Within LAK on r²SCAN geometries, an O atom (bonded to 2 In, 1 Ga and 1 Zn; 3.19 Å from the defect) at interstitial H (charge -1; as H on metal; nearest metals In at 1.8 Å, In at 2.0 Å, Ga at 3.2 Å, Zn at 3.3 Å and Ga at 3.5 Å) in amorphous oxide with a metal composition of In:Ga:Zn = 3:1:1 (remark: such values missed their lab check; a learned potential made the glass; usually not the lowest form at this charge) is found to have an oxygen-17 quadrupolar coupling C_Q of -2.36 MHz.
Within DFT (r2SCAN), an O atom (bonded to 1 In, 1 Ga and 1 Zn at 1.82 to 2.15 Å) in a-InGaZnO<sub>4</sub> model prepared by cooling at 3 K/ps (defect-free, quenched sample 6) (remark: such values missed their lab check; a learned potential made the glass) is found to have an oxygen-17 quadrupolar coupling C_Q of 3.41 MHz and an asymmetry parameter η of the electric field gradient tensor of 0.41.
An O atom (bonded to 1 Ga and 3 Zn; to 1 Ga and 2 Zn without the defect; 3.02 Å from the defect) at an O vacancy holding two H (charge 0; as two H on metals; the missing O was bonded to 2 Ga and 1 Zn; nearest metals Ga at 1.7 Å, Ga at 2.9 Å, Ga at 3.1 Å, Zn at 3.6 Å and Ga at 3.7 Å) in a-GaZnO (Ga:Zn = 1:1) was studied in LAK on r²SCAN geometries (remark: such values missed their lab check; a learned potential made the glass; includes a lasting rearrangement of the glass), where its oxygen-17 quadrupolar coupling C_Q equals 2.96 MHz.
Within DFT (r2SCAN), an O atom (bonded to 2 In and 1 Ga; to 2 In, 1 Ga and 1 Zn without the defect; 2.64 Å from the defect) at an O vacancy holding one H (charge +1; as H on metal; the missing O was bonded to 1 In and 2 Ga; nearest metals Ga at 1.8 Å, Ga at 1.9 Å, In at 2.4 Å, Ga at 3.2 Å and Ga at 3.5 Å) in amorphous oxide with a metal composition of In:Ga:Zn = 1:4:1 (remark: such values missed their lab check; a learned potential made the glass) is found to have an oxygen-17 quadrupolar coupling C_Q of 4.79 MHz and an asymmetry parameter η of the electric field gradient tensor of 0.16.
An O atom (bonded to 2 Ga and 1 Zn; 3.31 Å from the defect) at an O vacancy (charge 0; the missing O was bonded to 1 In and 2 Ga; nearest metals Ga at 1.4 Å, Ga at 1.5 Å, In at 3.3 Å, In at 3.4 Å and Ga at 3.5 Å) in amorphous oxide with a metal composition of In:Ga:Zn = 1:2:1 was studied in DFT (r2SCAN) (remark: such values missed their lab check; a learned potential made the glass; includes a lasting rearrangement of the glass), where its oxygen-17 quadrupolar coupling C_Q equals 4.11 MHz and its asymmetry parameter η of the electric field gradient tensor equals 0.39.
An O atom (bonded to 4 Zn at 1.92 to 2.03 Å) in amorphous Ga-Zn oxide (Ga:Zn = 1:5) (defect-free, quenched sample 6) was studied in HSE06 on r²SCAN geometries (remark: such values missed their lab check; a learned potential made the glass), where its oxygen-17 quadrupolar coupling C_Q equals -1.01 MHz.
An O atom (of a hydroxyl; neighbours Zn at 1.96 Å (which has 4 O), Zn at 2.02 Å (4 O), Zn at 2.27 Å (4 O); H at 0.990 Å; 0.99 Å from the defect) at interstitial H (charge +1; as a hydroxyl; nearest metals Zn at 2.3 Å, Zn at 2.5 Å, Ga at 2.6 Å, Zn at 2.8 Å and Ga at 2.9 Å) in a-GaZnO (Ga:Zn = 1:2) was studied in LAK on r²SCAN geometries (remark: such values missed their lab check; a learned potential made the glass; includes a lasting rearrangement of the glass), where its oxygen-17 quadrupolar coupling C_Q equals -4.50 MHz and its asymmetry parameter η of the electric field gradient tensor equals 0.17.
Within HSE06 on r²SCAN geometries, an O atom (bonded to 3 In; 3.13 Å from the defect) at an O vacancy holding one H (charge -1; as H on metal; the missing O was bonded to 3 In; nearest metals In at 1.9 Å, In at 2.0 Å, In at 3.4 Å, In at 3.5 Å and Zn at 3.5 Å) in amorphous In-Zn oxide (In:Zn = 5:1) (remark: such values missed their lab check; a learned potential made the glass; it may ionize in a larger cell; metals trap two of the electrons, and in HSE06 such forms are almost never as stable as charge +1) is found to have an oxygen-17 quadrupolar coupling C_Q of 5.34 MHz.